Task: estimate the r2SCAN on a learned potential's paths result for interstitial Ge diffusion in tetragonal Rh₂LaGe₂ (No. 139) (path: the easiest that leads in all three directions).
Answer: migration barrier in all three directions 0.79 eV

Task: estimate the r2SCAN on a learned potential's paths result for Rh vacancy hopping in orthorhombic Rh₄Mn₃Mg (No. 47) (path: the easiest that leads in all three directions).
Answer: migration barrier in all three directions 2.69 eV

Task: estimate the r2SCAN+U on a learned potential's paths result for Gd vacancy hopping in orthorhombic TiGdO₃ (ion charge: 3, path: the easiest that leads in all three directions).
Answer: migration barrier in all three directions 3.31 eV

Q: What does r2SCAN on a learned potential's paths give for Mg vacancy hopping in tetragonal SnGa₂MgN₄ (No. 121) (ion charge: 2, path: the easiest that leads in all three directions)?
A: The migration barrier in all three directions is 7.66 eV.